DFT results

Crystal	Theory	Length of the breaking C-H bond in the transition state [angstrom]	Absolute value of the transition-state imaginary frequency, frozen slab [cm-1]	net atomic Bader charges summed over the adsorbate in the transition state [e]	ΔE_ZPE‡ for the forward reaction [eV]
CHCCHCCCHCHO(a) → CHCCHCCCHCO(a) + H(a) on the Ru(10-11) facet	rev-vdW-DF2	1.44	670	-1.52	-0.15